ZnGa5O8 in I-4m2 was studied in SOGGA, where its average DOS within approximately ±0.4 eV of the Fermi level equals 0.079 states/eV per atom.
Within vdW-DF2, Sc4Al4SO11 in P1 (dopants close together) (remark: doubtful: it includes the strain energy of another functional's geometry) is found to have an E(pair) − E(isolated defects) of -0.535 eV.
Neutral Si_Sb in Zr6SiSb2 in P31m (27-atom host supercell, chemical potentials taken from the elemental phases) was studied in hybrid DFT (HSE06) (remark: doubtful: it includes the strain energy of another functional's geometry), where its defect formation enthalpy ΔHf equals 0.25 eV.
Within PET-OMAD-S (machine-learned potential), Hf3C2N in P-3m1 (remark: without LO-TO splitting) is found to have a maximum zone-center phonon frequency (no LO-TO splitting) of 647 1/cm.
Within DFT (r2SCAN), a (100) slab of Mg5Pt3 intermetallic in I4/mcm (10.2 Å slab) is found to have a work function Φ of 3.76 eV.
Within DFT (r2SCAN), PrNiON in Pmmm is found to have an average DOS within approximately ±0.4 eV of the Fermi level of 0.910 states/eV per atom, a spin polarisation near the Fermi level of 69.57 % and a maximum local spin moment of 1.650 μB.
Within PET-OMat-S (machine-learned potential), AgNi4Sn in F-43m is found to have a volume of 13.5 Å3/atom.
A neutral Ge-on-Si antisite in La2Ni2GeSi in P4mm (24-atom cell, from the pure elements) was studied in hybrid DFT (HSE06) (remark: doubtful: it includes the strain energy of another functional's geometry), where its defect formation enthalpy ΔHf equals -0.03 eV.